RPBE + a wind-force scattering model gives the jump of one host Al atom into a neighboring Al vacancy in Al3Ni (space group Pnma) (2.73 Å jump with fractional vector 0.16, 0.11, 0.5, from the 8d Al site to an equivalent one) (remark: the same calculation in r2SCAN missed its lab check; the calculated sign isn't robust; its sign is often wrong in transition metals) an electron-wind coefficient K, the wind's effective charge times the resistivity (negative if pushed along the electron flow) (current along the jump) of -18 μΩ cm.
harmonic transition-state theory on RPBE//rev-vdW-DF2 predicts that the WF* + H* → W* + HF* step on the Si-terminated (112) facet of tetragonal WSi2 (remark: a much lower path may exist) has a log10 of the forward rate constant in s⁻¹ (200 °C, per site at unit coverages) of -21.8, a log10 of the forward rate constant in s⁻¹ (300 °C, per site at unit coverages) of -15.7, a log10 of the forward rate constant in s⁻¹ (400 °C, per site at unit coverages) of -11.4 and a log10 of the backward rate constant in s⁻¹ (300 °C, per site at unit coverages) of 6.0.
DFT (r2SCAN) predicts that wurtzite Al0.67Sc0.33N with Hf on 18.8% of the cation sites and compensating vacancies on 6.25% of the cation sites (stress-free, one quasi-random Al20Sc16Hf9N48 cell, single domain) (remark: not checked against measurements) has an elastic constant C11 of 259 GPa, an elastic constant C12 of 162 GPa, an elastic constant C13 of 132 GPa, an elastic constant C33 of 131 GPa and an elastic constant C44 of 116 GPa.
HSE06 ΔSCF on r²SCAN geometries gives the Pb_Hf defect in monoclinic HfO2 (charge 0, atom: O with 3 Hf at 2.17 to 2.23 Å and 1 Pb at 2.18 Å, 2.2 Å from the defect) (remark: such values missed their lab check) a core-level O 1s binding-energy shift (relative to the same site in the perfect crystal) of 0.04 eV and a core-level O 1s binding-energy shift (relative to the mean over O's sites in the perfect crystal) of 0.30 eV.
rev-vdW-DF2 predicts that CH2OH* dissociation to HCHO* + H* at the (110) surface of molybdenum (remark: this method missed its lab check) has an activation barrier from the adsorbed reactant of 0.64 eV.
DFT (r2SCAN) predicts that O-site vacancy in 1:2 In:Zn amorphous oxide (cation atomic ratio) (site-averaged, Fermi level at the conduction band minimum (n-type limit), ½O2 reference) (remark: a learned potential made the glass; not checked against measurements) has a formation energy (charge +2) of 2.46 eV.
RPBE//rev-vdW-DF2 gives the reaction Al(CH3)ClI* → Al(CH3)I* + Cl* on Al-terminated γ-TiAl(110) (remark: this method puts whole depositions too far uphill) a reaction energy (each species adsorbed separately) of 0.12 eV.
optB88-vdW//rev-vdW-DF2 predicts that the elementary step MoNI2* → MoI2* + N* over Mo/N-terminated β-Mo2N(001) (remark: this method puts whole depositions too far uphill; the program warned about an electronic state) has a reaction energy (each species adsorbed separately) of 0.06 eV.
RPBE predicts that the (102)[010] symmetric tilt boundary of C11b-MoSi2 (remark: not checked against measurements; a lower structure may exist) has a work of separation of 2.36 J/m².
transition-state theory on r²SCAN+rVV10 gives the etch step (*O)3Si(OH) + H2O(g) + H2O(g) → (*O)2Si(OH)2 + *OH + H2O(g) (H2O breaking the Si-O back bond, with a second H2O as the proton's relay) on amorphous SiO2 with 4.1 OH per nm² (at the Si that starts bonded to O at 1.60, O at 1.63, O at 1.64 and O at 1.64 Å, whose 1.64 Å bond breaks, 1.45 nm² cell) (remark: this method missed its lab check on barriers; a higher saddle may lie on the way; one patch of a glass that a learned potential made; one site of one small amorphous model; the surface is metastable, as it has a lower form) a log10 of the rate constant of crossing the barrier in s⁻¹ (from the adsorbed state, 25 °C) of -11.8, a log10 of the rate constant of crossing the barrier in s⁻¹ (from the adsorbed state, 250 °C) of -2.0 and a log10 of the rate constant of crossing the barrier in s⁻¹ (from the adsorbed state, 600 °C) of 3.2.
HSE06 on r²SCAN geometries predicts that an In atom (neighbours O at 2.12, 2.15, 2.19, 2.26 and 2.32 Å; nearest metal Zn at 3.04 Å; 2.18 Å from the defect) with the most spin in its sphere at an O vacancy (charge +1; the missing O was bonded to 2 In and 3 Zn; nearest metals Zn at 1.9 Å, In at 2.2 Å, Zn at 2.4 Å, Zn at 2.6 Å and In at 2.6 Å) in amorphous indium zinc oxide with an atomic In:Zn ratio of 1:1 (remark: a learned potential made the glass; it may ionize in a larger cell; this form is never the stable one in HSE06) has a net s spin on the atom (in its PAW sphere) of 0.069 electrons, a net p spin on the atom (in its PAW sphere) of 0.050 electrons and a net d spin on the atom (in its PAW sphere) of 0.010 electrons.
rev-vdW-DF2//r²SCAN+rVV10 gives the reaction [C2H3O2]* + Hf(NMe2)4 → NMe2* + [C2H3O2]Hf(NMe2)3* (Hf(NMe2)4 = tetrakis(dimethylamido)hafnium) at a full inhibitor layer of acetic acid (bound by AcOH + OH* → C2H3O2* + H2O; 5.6 per nm²) on Cu2O(100) with 5.6 bridging OH per 100 Å² (model for the native oxide on copper) (cell footprint 1.43 nm²) (remark: not checked against measurements; in the adsorbed product the ligand only bridges to the surface) a reaction energy (from the separated reactants to the adsorbed products) of 0.34 eV.
DFT (PBEsol) gives orthorhombic Pd3Te2 (space group Cmcm) (crystal structure from r2SCAN, cell edges a, c, b in order of increasing length) a ballistic conductance per area (across the (001) plane) of 0.658 ×10¹⁵ S/m², a ballistic conductance per area (across the (100) plane) of 0.624 ×10¹⁵ S/m², a ballistic conductance per area (across the (010) plane) of 0.407 ×10¹⁵ S/m², a ballistic conductance per area (across the (110) plane) of 0.608 ×10¹⁵ S/m², a ballistic conductance per area (across the (101) plane) of 0.638 ×10¹⁵ S/m² and a ballistic conductance per area (across the (011) plane) of 0.625 ×10¹⁵ S/m².
DFT (PBEsol) gives TiO2 (rutile) ((110) film clamped to the lattice of MoO2, space group Imma) (remark: not checked against measurements) a calculated band gap of 2.06 eV.
RPBE on rescaled r²SCAN geometries predicts that the N-O interstitial pair in cubic Al (space group Fm-3m) (supercell: 108 sites, separation: 2.44 Å, shared host neighbors: 2, Al neighbors: 4 for N, 4 for O) (remark: not checked against measurements; takes r2SCAN's k-mesh correction, which is too large for this functional; the interaction reaches far, so further shells and periodic images may matter) has a binding energy (positive if they attract) of -0.097 eV.
RPBE-D3//r²SCAN+rVV10 gives W(CO)6 on hydroxylated α-Al2O3(0001) with 15.3 bridging OH per nm² (associative (non-dissociative) adsorption at 0.73 nm⁻²) (remark: not checked against measurements) an adsorption energy (negative if bound) of -0.51 eV.
HSE06 (partly with r²SCAN force constants) + T-matrix and Boltzmann transport predicts that Ta on Si's site in diamond cubic Si (space group Fd-3m) (neutral, 1 unpaired electron) (remark: the same calculation in r2SCAN missed its lab check; leaves out scattering by the defect's spin or reorientation; rough, as it's largely extrapolated to long waves; rough, as its electronic state depends on the k-points) has a lattice thermal conductivity at 300 K (1e21 defects/cm³) of 15.3 W/(m K).
r²SCAN-D4//ωB97X-D3(BJ) gives gaseous Ru(acac)2(CO)2 (name: bis(acetylacetonato)dicarbonylruthenium) (remark: not checked against measurements) a vertical ionization energy of 7.42 eV, an adiabatic ionization energy of 7.25 eV, an adiabatic electron affinity of 0.82 eV and an anion vertical detachment energy of 2.31 eV.
DFT (r2SCAN) gives polar orthorhombic (Pca21) HfO2 with Al on 6.25% of the cation sites, Ti on 3.12% of the cation sites and compensating vacancies on 1.56% of the O sites (stress-free, one quasi-random Hf29Al2TiO63 cell, single domain, axis 1 the long one and 3 along the polarization as counted from fluorite) (remark: not checked against measurements) a piezoelectric constant e33 of -1.70 C/m², a piezoelectric constant e31 of -2.85 C/m², a piezoelectric constant e32 of -1.93 C/m², a piezoelectric constant e15 of -0.51 C/m² and a piezoelectric constant e24 of 0.84 C/m².
ωB97M-V without VV10//ωB97X-D3(BJ) predicts that gaseous In(OAc)3 (name: tris(acetato)indium) (remark: not checked against measurements) has a mean static electronic polarizability of 17.7 Å³.
HSE06 on r²SCAN geometries gives an In atom (bonded to 5 O; to 6 O without the defect; 3.83 Å from the defect) at interstitial H (charge -1; as H on metal; nearest metals In at 1.9 Å, In at 2.0 Å, Ga at 2.8 Å, Ga at 3.2 Å and In at 3.4 Å) in amorphous indium gallium oxide with an atomic In:Ga ratio of 3:1 (remark: such values missed their lab check, which had only other elements; a learned potential made the glass; usually not the lowest form at this charge) a quadrupole coupling C_Q of ¹¹⁵In of 136 MHz.
r²SCAN ΔSCF predicts that a Ga atom (neighbours O at 1.83, 1.85 and 1.90 Å; H at 1.60 Å; nearest metal Zn at 3.13 Å; 1.6 Å from the defect) at an O vacancy holding one H (charge +1; as H on metal; the missing O was bonded to 2 In, 1 Ga and 1 Zn; nearest metals Ga at 1.8 Å, Zn at 2.0 Å, In at 2.5 Å, In at 3.1 Å and In at 3.7 Å) in amorphous InGaZnO4 of low density (5.24 g/cm³) (remark: not checked against measurements; a learned potential made the glass; without the cell's charged background, about 0.2 eV higher per unit of positive charge) has a core-level Ga 2p binding-energy shift (relative to its element's mean in the defect-free film) of -0.18 eV.
scalar-relativistic CCSD(T) predicts that an isolated Al⁰–Nb⁰ atom pair (unrestricted formalism, lowest electronic state obtained) (remark: less sure, as one determinant describes the pair poorly; unlike r2SCAN's) has a net number of unpaired spins (1.8 Å apart) of 0.00.
r²SCAN+rVV10 gives the reaction Si2H6(g) → Si2H5* + H* (dissociative adsorption) at the two atoms of one dimer (bare Si and bare Si) on clean Si(001)-2×1 having a lone carbon atom in the subsurface position just under the site (cell cross-section 2.36 nm² parallel to the surface) a zero-point correction to the activation barrier (from the adsorbed state) of 0.02 eV, a zero-point correction to the transition-state energy (relative to the separated reactants) of 0.02 eV, a zero-point correction to the adsorption energy before reaction of 0.00 eV and a zero-point correction to the reaction energy (from the separated reactants to the product) of 0.05 eV.
RPBE//rev-vdW-DF2 gives the reaction Rh(acac)3(g) + 57/2 O3(g) → Rh(s) + 9 CO2(g) + 6 CO(g) + 57/2 O2(g) + 21/2 H2O(g) (acac: acetylacetonate) (remark: this method missed its lab check, putting depositions too far uphill) an electronic reaction energy of -94.64 eV, a reaction free energy with each gas at 1 bar (200 °C) of -112.20 eV, a reaction free energy with each gas at 1 bar (300 °C) of -115.83 eV and a reaction free energy with each gas at 1 bar (400 °C) of -119.39 eV.
scalar-relativistic r²SCAN gives an isolated He⁰–O⁰ atom pair (lowest-energy electronic state found) a highest occupied orbital energy (0.6 Å apart) of -9.55 eV, a highest occupied orbital energy (0.7 Å apart) of -9.10 eV, a highest occupied orbital energy (0.8 Å apart) of -8.75 eV, a highest occupied orbital energy (0.9 Å apart) of -8.49 eV, a highest occupied orbital energy (1 Å apart) of -8.34 eV and a highest occupied orbital energy (1.1 Å apart) of -8.27 eV.
r²SCAN+rVV10 predicts that tetragonal P42/nmc ZrO2 with Ca and Ta substituting 3.12% and 6.25% of the cations, respectively (zero external stress, random alloy modelled by one Zr29Ta2CaO64 SQS) has a volume per cation site of 33.59 Å³.
RPBE on r²SCAN geometries predicts that an W atom occupying an Ni site in amorphous Ni60Nb40 (sample mean, one value per site) (remark: not checked against measurements; a learned potential made the glass; only 2 sites gave a value) has a substitution energy (against bulk W and bulk Ni) of 1.27 eV.
transition-state theory on optB88-vdW//r²SCAN+rVV10 predicts that MoO2Cl2 adsorbed on a full inhibitor layer of trimethoxy(phenyl)silane (bound by SiPh(OMe)3 → SiC8H11O2* + CH3O*; 1.1 per nm²), less one molecule per cell, on TiN (100), bare (cell footprint 1.78 nm²) (remark: not checked against measurements; with estimated vibrations) has a Arrhenius activation energy of molecular desorption (400 °C) of 4.56 eV, a log10 of the rate constant of molecular desorption in s⁻¹ (250 °C) of -24.9, a log10 of the rate constant of molecular desorption in s⁻¹ (400 °C) of -15.1 and a log10 of the rate constant of molecular desorption in s⁻¹ (550 °C) of -8.9.
PBE0-D3(BJ)//ωB97X-D3(BJ) gives the dissociative attachment process e + AlF(NH2)2 → F⁻ + Al(NH2)2 in the gas phase (remark: not checked against measurements) a thermochemical threshold energy at 0 K of 3.39 eV.
DD-RSH-CAM predicts that the Zr_Y defect in Y3Al5O12 garnet (remark: this method missed its lab check on levels) has a zero phonon line (hole capture at charge 0) of 6.07 eV, a relaxation energy (hole capture at charge 0) of 1.09 eV, a mean phonon energy (hole capture at charge 0) of 76 meV, a lower bound on the Huang Rhys factor (hole capture at charge 0) of 14.4, a classical barrier to nonradiative capture (hole capture at charge 0) of 5.70 eV and an emission peak if radiative (hole capture at charge 0) of 4.98 eV.
HSE06 (relaxed in HSE06) gives self-trapped holes (a peroxide at charge +2) in amorphous In-Ga-Zn oxide (In:Ga:Zn = 5:1:3) (on atoms within a few Å of an O site at the top of the valence band, originally bonded to Zn at 2.00 Å, In at 2.09 Å, In at 2.14 Å, Fermi level at the conduction band minimum, against the perfect film) (remark: a learned potential made the glass; not checked against measurements, and a related check on crystals missed; one site in one model) a formation energy (charge +2) of 2.47 eV and a formation energy (charge +1) of 1.55 eV.